DFT results

Sb2Te3 (Pnma), sheet, 2 layers / r2SCAN+D3(BJ) / calculated bandgap 0.66 eV [measured: bulk Sb2Te3 (phase not stated): band gap = 0.3 eV (thermal gap, slowly crystallized samples; zero gap also reported)]
Mo2N (molybdenum nitride) (R-3m), (10-11) facet, 4.9 Å film / WC / DOS near EF (about ±0.2 eV) 0.671 states/eV per atom
GeSiCSn(11-20) (R3m), 5.6 Å film / BLYP (remark: doubtful: it includes the strain energy of another functional's geometry) / E_surf 0.89 J/m2
MnFeAl2F10 (C2/m) / PBE+U / magnetization M 0.64 μ_B/atom
GaAl5Sb5As (Pmm2) / DFT-r2SCAN / V/N 28.2 Å³ per atom
Co3B (cobalt boride) (Pnma), (001) facet, 6.5 Å film / r2SCAN+rVV10 / DOS near EF (about ±0.2 eV) 0.734 states/eV per atom / spin polarization around the Fermi energy -57.36 % / largest local spin magnetic moment μ_spin 1.811 μ_B
CaAgP (calcium silver phosphide) (P-62m), (10-10) facet, 18.0 Å film / DFT-PBEsol / E_surf 1.12 J/m2
Pt-Ga compound PtGa, (001) thin film, about 8 Å thick, with Co for the outermost Pt / DFT-r2SCAN (remark: doubtful) / workfunction 4.72 eV
YInN2 (yttrium indium nitride) (P4/mmm), (110) facet, 4.8 Å film / DFT-PBEsol (remark: doubtful: it includes the strain energy of another functional's geometry) / E_surf 0.95 J/m2
Ti2N2O (Cmc21), neutral N self-interstitial, 30-atom cell, from the pure elements / DFT-PBE / defect formation enthalpy ΔHf 2.46 eV
MgO (magnesium oxide), (110) thin film, about 12 Å thick, with Zn for the outermost Mg / DFT-PBEsol / calculated lowest direct band-gap energy E_dir 1.369 eV
LuNi2B2C(100) (I4/mmm), 5.1 Å film / DFT-PBEsol / DOS near EF (about ±0.2 eV) 0.514 states/eV per atom
Nb3N5 (Cmcm), (001) surface, 15.5 Å film / DFT (LDA) / ionisation energy 4.91 eV
Ti-Ru-Cu compound TiRu2Cu (P4/mmm), (110) facet, 4.3 Å film / DFT-PBEsol / average nearest-neighbor distance 2.524 Å / distance between the top and bottom atomic planes of the slab 2.881 Å / minimum distance between any two atoms 2.517 Å
ordered Ga0.75Al0.25As(010) (Cm), 9.9 Å film / DFT-r2SCAN (remark: doubtful: it includes the strain energy of another functional's geometry) / E_surf 0.67 J/m2
Mn3Fe2RuAs3 (Amm2) / DFT (LDA) / calculated bandgap 0.00 eV